Calculated properties

Compound & Symmetry & Theory & V/N [Å³ per atom] \\
\hline
NbMo2WSe8 & Pmm2 & rVV10 & 21.7 \\